trigonal BaLaAu2Zn2 (space group P-3m1), gallium dopant on a zinc site (Ga(Zn)), 1 out of 8
functional: PET-MAD-S 1.6 (machine-learned potential)
substitution energy: -0.50 eV

tetragonal Cu5Al4 (space group I4/mmm), palladium dopant on a copper site (Pd(Cu)) (next to 4 Al and 8 Cu), 1 out of 15
functional: SevenNet-l3i5 (machine-learned potential)
substitution energy: -0.90 eV

triclinic Cd2ZnTe3 (space group P1), selenium dopant on a tellurium site (Se(Te)) (site 6 of 6), 1 out of 12
functional: HSE06
remark: doubtful: it includes the strain energy of another functional's geometry
substitution energy: -0.31 eV

tetragonal TiTa3Co8 (space group P-4m2), niobium dopant on a tantalum site (Nb(Ta)) (next to 12 Co and 4 Ta), 1 out of 6
functional: PBEsol
substitution energy: 0.18 eV

monoclinic InGa5Sb6 (space group P2), tin dopant on a gallium site (Sn(Ga)) (site 2 of 3), 1 out of 10
functional: PBEsol
remark: doubtful
substitution energy: 0.64 eV

monoclinic tantalum triselenide (TaSe3) (space group P21/m), magnesium dopant on a tantalum site (Mg(Ta)) (site 2 of 2), 1 out of 8
functional: MACE-MPA-0 (machine-learned potential)
remark: doubtful: it includes the strain energy of another functional's geometry
substitution energy: 1.04 eV

orthorhombic Pt3Ge2 (space group Cmcm), arsenic dopant on a germanium site (As(Ge)) (7-fold site), 1 out of 12
functional: BEEF-vdW
remark: doubtful: it includes the strain energy of another functional's geometry
substitution energy: 0.51 eV

Cu2ZnSnS4 (space group I-42m), Pt substituting for Sn, 1 in 4
functional: HSE06
remark: doubtful: it includes the strain energy of another functional's geometry
substitution energy: 2.66 eV

A15 trimolybdenum silicide (space group Pm-3n), iridium dopant on a molybdenum site (Ir(Mo)), 1 out of 24
functional: PBEsol
substitution energy: 0.95 eV

monoclinic BaCu6SeTe6 (space group P2), iodine dopant on a tellurium site (I(Te)) (site 2 of 4), 1 out of 12
functional: SevenNet-0+D3(BJ) (machine-learned potential)
substitution energy: -0.69 eV

tetragonal NbVGe2Sb2 (space group P4mm), scandium dopant on a niobium site (Sc(Nb)), 1 out of 4
functional: r²SCAN+SOC
substitution energy: -0.50 eV

tetragonal Pd6NiCu (space group P4/mmm), iridium dopant on a nickel site (Ir(Ni)), 1 out of 4
functional: PET-OMat-S (machine-learned potential)
substitution energy: 0.41 eV